Simulation summary

According to r2SCAN on r2SCAN+rVV10 geometries, a surface Ni atom (bonded to 5 Si, and to Ni of the adsorbate; 0.1 Å below the adsorbate-free surface's top heavy atom) beside reacted Ni(CO)4 (split into C3NiO3 (on Ni and Si) and CO (on Ni)) on clean NiSi(010) surface (indexed in Pnma with b as the shortest axis) (coverage 0.89 × 10¹⁴ cm⁻²) (remark: the thin slab distorts; the surface is metastable, as it has a lower form; other products may be lower) has a ground-state Bader charge of Ni of -0.27 e and a final-state Bader charge of Ni, including the core-hole charge of 0.06 e.